First-principles data

PBEsol run on CuNaCsP (P2_1/m) finished: θD from the mean sound velocity = 182.4 K